{"formula": "rhombohedral AlLaO3", "sg": "R-3c", "case": "substitutional Zn on the Al site, minimum-energy configuration at every charge state", "xc": "HSE06", "remark": "rough, as the host's stress is far from linear; the supercell may bias an open shell's anisotropy; it may have changed its form; not checked against measurements", "formation energy relative to the unstrained crystal at -1.5% hydrostatic volume strain, defect charge 0 [meV]": 128}
{"formula": "β-Si3N4(0001) bearing 6.0 NH2 groups and 6.0 NH groups per nm²", "case": "reaction N-H* + NiCp2 → N-Ni(C5H5)* + CpH (first ligand exchange), A = 1.50 nm² per surface cell", "xc": "RPBE//r2SCAN+rVV10", "remark": "not checked against measurements; a second program differs on some of this step's energies", "energy of reaction between isolated reactants and isolated products [eV]": 1.02, "E_rxn with the gaseous product still adsorbed, relative to the separated reactants [eV]": 1.29, "energy required to desorb the gaseous product [eV]": -0.27}
{"formula": "silicon (111) passivated with hydrogen except at the sites involved", "case": "reaction Br* + H* → HBr(g) (recombinative desorption) at two neighbouring top atoms (Si-Br and Si-H), in-plane supercell area of 1.15 nm²", "xc": "rev-vdW-DF2//r2SCAN+rVV10", "remark": "not checked against measurements", "E(separated products) − E(initial state) [eV]": 3.28, "ΔE_rxn to the adsorbed products, prior to product desorption [eV]": 3.05, "ΔE_des (gaseous product) [eV]": 0.23}
{"formula": "Si0.5Ge0.5(100) with OH on the Si atom and H on the Ge atom of every dimer, alternating sides along the row", "case": "band of the bend of GeH bonded to Ge and two Si (2 modes per cell) at the reacting site before the step O-H* + MoO2Cl2 → O-MoO2Cl* + HCl, in-plane cell area of 1.2 nm²", "xc": "PBEsol", "remark": "one random arrangement of the alloy", "intensity-weighted band center in the harmonic approximation [cm⁻¹]": 535}
{"formula": "defective α-AlF3(01-12) surface with one AlF3 added as an ad-unit", "case": "ligand transfer F* + Al(CH3)3 → CH3* + AlF(CH3)2, which hands CH3 to the added Al atom (originally bonded to 5 F; already with 2 CH3 in place of as many F), surface area of 1.92 nm² per cell", "xc": "HSE06-D3(BJ)//r2SCAN+rVV10", "remark": "r2SCAN+rVV10 missed its lab check on barriers; a lower path may exist; other bonds change too; the saddle may be that of another motion", "activation energy from the adsorbed state [eV]": 1.88, "energy of the transition state relative to the isolated reactants [eV]": -0.02, "energy barrier of the back reaction from the adsorbed products [eV]": 1.05}
{"formula": "IrCl(CO)3 adsorbed on Al/Ir-terminated IrAl(110) precovered with 3.9 C2H5 per nm²", "case": "1.02 nm² cell", "xc": "rev-vdW-DF2", "remark": "this method missed its lab check on clean surfaces", "adsorption energy (negative values indicate binding) [eV]": -2.91}
{"formula": "HCOOH/Ru(0001) (methylcyclopentadienyl precoverage 1.9 nm⁻²)", "case": "in-plane cell area 1.59 nm²", "xc": "r2SCAN+rVV10//rev-vdW-DF2", "remark": "the same calculation in rev-vdW-DF2 missed its lab check on clean surfaces", "adsorption energy (negative values indicate binding) [eV]": -0.98}
{"formula": "dissociation of [Sn(C2H8NO)(OH)(H2O)2]²⁺ into [Sn(C2H7NO)(OH)(H2O)]⁺, H2O and H⁺ in water", "case": "ligand, in any protonation state: ethanolamine", "xc": "ωB97M-V/SMD//B3LYP-D4 with 12 explicit outer waters", "remark": "this method missed its lab check; the method's mean absolute error on like measurements is 1.6 log units", "acid dissociation exponent at 25 °C": 6.4, "ΔG° of reaction at 25 °C [kJ/mol]": 36.7}